cobalt monohydride (space group Fm-3m) by DFT-r2SCAN → mass density 7.42 g/cc, E<sub>coh</sub> 3.45 eV per atom
Ra<sub>5</sub>Pb<sub>2</sub>Po<sub>2</sub>Te<sub>2</sub> (space group R-3m) by DFT-r2SCAN → mass density 7.13 g/cc, energy relative to competing phases 31 meV/atom, E<sub>coh</sub> 3.48 eV per atom, total DOS at the Fermi energy 0.04 per eV per atom